First-principles data

We ran harmonic transition-state theory on RPBE//rev-vdW-DF2 on the elementary step cyclo[CCH(O)CH2CH2CCHCH2CH]* → cyclo[CCH(O)CH2CH2CCHCHCH]* + H* on the Rh(211) surface and found that its log10(k_f/s⁻¹) at 200 °C is 8.3, its log10(k_f/s⁻¹) at 300 °C is 9.2, its log10(k_f/s⁻¹) at 400 °C is 9.7 and its log10 of the site-normalized backward rate constant in s⁻¹ at unit coverages, 300 °C is 2.7.
When an isolated pair of neutral Ne and Cl atoms (lowest electronic state found, relative to the separate atoms) is calculated with scalar-relativistic MP2 (remark: not checked against measurements), the interaction energy at a separation of 2.8 Å is 0.021 eV.